Calculated properties

formula & symmetry & functional & result \\
\hline
Cs2AgICl6 & I4/mmm & r2SCAN+rVV10 & distance between the nearest silver and chlorine atoms 2.37 Å; distance between the nearest iodine and chlorine atoms 2.52 Å; distance between the nearest cesium and chlorine atoms 3.87 Å \\
Ga2RuBr8 & C2/m & r2SCAN+rVV10 & distance between the nearest gallium and bromine atoms 2.29 Å; distance between the nearest ruthenium and bromine atoms 2.53 Å \\
Y2PdZn3Ga4 & P-4m2 & DFT (r2SCAN) & distance between the nearest zinc and gallium atoms 2.40 Å; distance between the nearest palladium and gallium atoms 2.51 Å; distance between the nearest yttrium and zinc atoms 3.15 Å \\
Y2YbS4 & I-42d & DFT (r2SCAN) & distance between the nearest yttrium and sulfur atoms 2.74 Å; distance between the nearest ytterbium and sulfur atoms 2.78 Å \\